Simulation summary

- Mo3Ir in Pm-3n: r2SCAN meta-GGA magnetic moment 0.00 μ_B/atom
- Ca–O in Al16Ga16In4N36: VASP (HSE06 on PBE+U geometries) defect level position above Ev 0.4360 eV, energy barrier for hole capture 2.24e-05 eV, log10 hole capture coefficient -7.60 cm³/s, optical emission energy Eem 2.70 eV
- LuCo₂SiC in Cmcm, No. 63, Hᵢ: r2SCAN meta-GGA H–host binding energy for a single guest atom -0.60 eV, change in cell volume induced by one extra hydrogen atom 2.4 Å3, difference in total cell magnetic moment (with minus without one interstitial H atom) 0.00 Bohr magnetons
- lithium indate in Pna2₁, No. 33: r2SCAN+rVV10 conduction-band density of states effective mass 0.35 m_e, smallest principal value of the conduction-band effective mass tensor 0.35 m_e, heaviest principal electron mass 0.37 m_e, interband spacing to the next-higher band at the electron band edge 3.18 eV, density of states effective mass of holes mdh 2.93 m_e, lowest hole effective mass in any crystal direction 1.64 m_e
- ordered Ta₀.₈Nb₀.₂C in I4/m, No. 87: r2SCAN meta-GGA cell volume per atom 11.1 Å^3/atom
- K2CdI2F2 in I4/mmm: r2SCAN meta-GGA effective mass of electrons 0.46 m_e
- slab of gold on rhodium on platinum (111) subjected to +2 percent strain: our DFT code (PBE) d-band center -3.54 eV, energy change of the most favourable swap with the second atomic layer 0.64 eV, signed deviation of OH from the scaling relation 0.12 eV, ORR overpotential 0.688 V
- AcPtSi in P63/mmc, (10-12) surface: r2SCAN meta-GGA work function Φ 3.36 eV
- MoSI in F-43m: HSE06+D3 E_f -0.72 eV per atom
- CdW2O2S5 in C2: r2SCAN+D4 cell volume per atom 25.5 Å^3/atom
- BaAl₂Si₂ (0 0 1) in I4/mmm, No. 139: RPBE RPBE energy barrier for dissociative chemisorption of NH₃(g) 0.61 eV, RPBE activation energy for NH₃* dissociation 0.97 eV, NH₃ dissociation TS energy (RPBE) 0.61 eV, DFT-RPBE adsorption energy Ead of molecularly adsorbed NH₃ -0.37 eV, E_ads(dissociated NH₃, adjacent fragments, RPBE) 0.46 eV
- CsRu₄P₃ (0 0 1) in P4/mmm, No. 123, alternate slab termination: r2SCAN+rVV10 surface energy per unit area 0.77 J/m²
- Pd3Bi in Pmma: r2SCAN meta-GGA magnetic moment 0.00 μ_B/atom
- hexagonal 4H-SiC with Al at a doping level of 10^18 cm⁻³ (growth conditions: 1700 °C, anion share 1): our DFT code (r2SCAN) log10 of the hole concentration in cm⁻³ 17.45, chemical potential excess over saturation -1.48 eV
- LiZr₂Te₃ (101̄0) in P6₃/mmc, No. 194: r2SCAN+rVV10 work function Φ 4.27 eV
- Lu3AcIr4 in P4/mmm: r2SCAN meta-GGA magnetic moment 0.00 μ_B/atom